H at the (11-22)[1-100] symmetric tilt grain boundary in hcp Ru, interstitial, 4.23 solute atoms per nm²; r2SCAN + Landauer transport (remark: this method missed its lab check on pure metals' clean boundaries; may not be converged); change in specific resistance relative to the clean grain boundary: 0.005 fΩ m²; RA product: 0.397 fΩ m²; R̄: 40.0 %; ballistic Landauer conductance per unit area: 1.008 ×10¹⁵ S/m²
P impurity at the fcc Rh Σ9 (221)[11̄0] symmetric tilt GB, interstitial segregant, 4.62 atoms/nm² of boundary; PBEsol + Landauer transport (remark: the same calculation in r2SCAN missed its lab check on pure metals' clean boundaries; may not be converged); change in specific resistance relative to the clean grain boundary: 0.112 fΩ m²; RA product: 0.519 fΩ m²; R̄: 53.8 %; ballistic Landauer conductance per unit area: 1.036 ×10¹⁵ S/m²
O at the asymmetric 52.2° grain boundary (3 -4 0)/(2 -11 10) (Σ75) in bcc W, lowest arrangement found, 2.66 solute atoms per nm²; LAK + Landauer transport (remark: the same calculation in r2SCAN missed its lab check on pure metals' clean boundaries; the solute changed the boundary's structure; a lower structure may exist); change in specific resistance relative to the clean grain boundary: 0.090 fΩ m²; RA product: 2.09 fΩ m²; 1 − T̄ for electrons incident from the (3 4̄ 0) grain (T̄ = mean transmission probability): 59.8 %; 1 − T̄ for electrons incident from the (2 1̄1 10) grain (T̄ = mean transmission probability): 59.6 %; ballistic Landauer conductance per unit area: 0.2854 ×10¹⁵ S/m²
substitutional S on the Ni site at the Σ5(310)[001] symmetric tilt grain boundary of CsCl-type NiAl, 1.29 solute atoms/nm²; r2SCAN + Landauer transport (remark: this method missed its lab check on pure metals' clean boundaries; may not be converged); change in specific resistance relative to the clean grain boundary: 0.222 fΩ m²; RA product: 0.797 fΩ m²; R̄: 44.4 %; ballistic Landauer conductance per unit area: 0.5567 ×10¹⁵ S/m²
F segregated at the fcc Ir Σ5 (210)[001] symmetric tilt GB, sitting substitutionally on Ir positions, solute excess counted as 1.21 solute atoms per nm²; r2SCAN + Landauer transport (remark: this method missed its lab check on pure metals' clean boundaries; may not be converged); change in specific resistance relative to the clean grain boundary: 0.153 fΩ m²; RA product: 0.611 fΩ m²; R̄: 55.6 %; ballistic Landauer conductance per unit area: 0.9108 ×10¹⁵ S/m²
Zn impurity at the fcc Cu Σ9 (221)[11̄0] symmetric tilt GB, sitting substitutionally on Cu positions, solute excess counted as 2.61 solute atoms per nm²; PBEsol + Landauer transport (remark: the same calculation in r2SCAN missed its lab check on pure metals' clean boundaries; may not be converged); change in specific resistance relative to the clean grain boundary: -0.001 fΩ m²; RA product: 0.245 fΩ m²; R̄: 21.9 %; ballistic Landauer conductance per unit area: 0.8920 ×10¹⁵ S/m²
Co substituting for Si at the asymmetric 61.9° grain boundary (1 -5 5)/(-7 -1 1) (Σ17) in fluorite CoSi2, 3.96 antisite defects per nm², lowest-energy structure found; r2SCAN + Landauer transport (remark: this method missed its lab check on pure metals' clean boundaries; includes any change in the boundary's own structure; may depend on the cell's size; without spin, though a magnetic state lies lower; may not be converged); change in specific resistance relative to the clean grain boundary: 0.33 fΩ m²
S substituting for Al at the (211) twin boundary in θ-CuAl2, 1.36 solute atoms/nm²; PBEsol + Landauer transport (remark: the same calculation in r2SCAN missed its lab check on pure metals' clean boundaries; may include another fault beside the boundary; may not be converged); change in specific resistance relative to the clean grain boundary: 0.138 fΩ m²; RA product: 1.00 fΩ m²; R̄: 49.8 %; ballistic Landauer conductance per unit area: 0.4957 ×10¹⁵ S/m²